Calculated properties

ωB97X-D3(BJ) predicts that gaseous SnCl3(OEt)⁺ (doublet, cation of: trichloro(ethoxo)tin) (remark: the ion is at best metastable) has a maximum bond angle θ(Cl-Sn-O) of 101 °.